Computed values

## Cu3Sn in P63/mmc, Ca substitutional on Sn, 1/6 substitution
PBEsol results
mean density of states in a window of roughly ±0.4 eV centred on E_F: 0.293 states/eV per atom

## Mg2Sc2Ir4B in I4/mmm
PBEsol results
bulk modulus: 164 GPa

## Ta3Mo2Rh, (010) slab, slab thickness ca. 13 Å, Miller indices {110} referred to the underlying cubic lattice
PBEsol results
lattice parameter a: 3.208 angstrom
cell length b: 4.483 angstrom
mean nearest-neighbour distance: 2.700 angstrom
out-of-plane distance between the outermost atoms: 11.04 angstrom

## AuAgBiSe3(0 1 0) surface in P21/m, 6.1 Å thick film
r2SCAN results
vacuum work function: 4.88 eV

## Sn5Ge7Si4 in P3m1
PBE0 results
calculated largest eigenvalue gap in the neighborhood of the Fermi level: 0.619 eV
calculated energy gap between occupied and unoccupied states: 0.619 eV

## ZnHfN2(11-20) surface in R-3m, 8.3 Å thick film
HSE06 results
VBM depth below vacuum: 4.72 eV

## CsRb2Ag3As2 in R-3m
HSE06 results
calculated largest eigenvalue gap in the neighborhood of the Fermi level: 1.883 eV
calculated energy gap between occupied and unoccupied states: 1.883 eV

## Ti6PdSn in Pm-3, W substitutional on Ti, 1/24 substitution
SG4 results
mean density of states in a window of roughly ±0.4 eV centred on E_F: 1.173 states/eV per atom

## Pt4Au5 in I4/mmm
r2SCAN results
lattice parameter a: 8.626 angstrom
c: 3.985 angstrom
ρ_calc: 19.77 g/cm3
mean nearest-neighbour distance: 2.803 angstrom
minimum nearest-neighbour distance: 2.762 angstrom

## PtNi3Al4 in I4/mmm
r²SCAN+SOC results
mean density of states in a window of roughly ±0.4 eV centred on E_F: 0.429 states/eV per atom

## Sr2ZnAsSb in Cmc21
WC results
calculated bandgap: 0.35 eV

## NbSnS3Se in P3m1, Sb substitutional on Sn (next to 6 S), 1/6 substitution
r²SCAN+rVV10 results
ΔE_sub: 1.29 eV

## TiNiSi-type LaPdSn(0 0 1) surface, 11.9 Å thick film
PET-OMAD-S (machine-learned potential) results
specific surface energy: 1.14 J/m^2

## Hf4AlP in I422, (100) surface, 16.3 Å film
r²SCAN+SOC results
vacuum work function: 3.17 eV

## Fe2Co3 in P3m1
AM05 results
mean density of states in a window of roughly ±0.4 eV centred on E_F: 1.533 states/eV per atom
spin polarization around the Fermi energy: 1.24 %
highest spin moment of any atom: 1.910 Bohr magnetons

## Zr3TiNi4Ge4 in P-43m
PBEsol results
V/N: 16.0 Å³ per atom

## NbRu3Ni2Al4(0 1 0) surface in Amm2, 6.3 Å thick film
HSE06 results
remark: doubtful: it includes the strain energy of another functional's geometry
specific surface energy: 2.31 J/m^2

## LuPdAl(10-10) surface in P-62m, 6.2 Å thick film
r2SCAN results
specific surface energy: 1.65 J/m^2

## Cs2AgIrCl6 in Fm-3m, neutral Cu in an interstitial position, 30 atoms/cell
HSE06 results
calculated largest eigenvalue gap in the neighborhood of the Fermi level: 1.806 eV
calculated energy gap between occupied and unoccupied states: 0.000 eV

## HgZnSeTe in R3m, neutral antisite Zn on the Hg sublattice (next to 3 Se and 1 Te), 32 atoms/cell
AM05 results
calculated energy gap between occupied and unoccupied states: 0.058 eV

## TiPtO4 in I41md
PBEsol results
hole eff. mass (directional harmonic avg.): 1.372 m0

## Mg2Sc2Ti in Fmmm
r2SCAN results
mean density of states in a window of roughly ±0.4 eV centred on E_F: 0.831 states/eV per atom

## TaRh in P4/nmm, neutral Rh vacancy, 32 atoms/cell
HSE03 results
mean density of states in a window of roughly ±0.4 eV centred on E_F: 0.669 states/eV per atom

## BaIrAl4 in Pmma
r2SCAN results
V/N: 21.6 Å³ per atom

## Fe5Co in P-3m1
WC results
remark: doubtful: the cells may be in different spin or electronic states, so their differences needn't come from the stated change
mean density of states in a window of roughly ±0.4 eV centred on E_F: 1.418 states/eV per atom

## SrPdP in P-6m2, (11-20) surface, 8.2 Å film
MS-PBEl results
vacuum work function: 3.21 eV

## Sr2ZnO3 in Immm
MACE-MPA-0 (machine-learned potential) results
bulk modulus: 95 GPa

## gamma-SrRh2As2(1 0 0) surface, 8.1 Å thick film
SevenNet-0 (machine-learned potential) results
specific surface energy: 0.83 J/m^2

## Ta3Ru in Pm-3n
HSE03 results
mean density of states in a window of roughly ±0.4 eV centred on E_F: 0.511 states/eV per atom

## InTeS(0 0 1) surface in Cmcm, 14.2 Å thick film
PBEsol results
mean density of states in a window of roughly ±0.2 eV centred on E_F: 0.281 states/eV per atom

## β-CuCNS in P63mc, Zn substitutional on C, 1/8 substitution
HISS results
calculated energy gap between occupied and unoccupied states: 1.948 eV
net spin magnetization integrated over the cell: 2 Bohr magnetons
highest spin moment of any atom: 1.269 Bohr magnetons

## barium hexafluorosilicate(1 1 0) surface in Fm-3m, 15.1 Å thick film
HSE06 results
calculated bandgap: 6.95 eV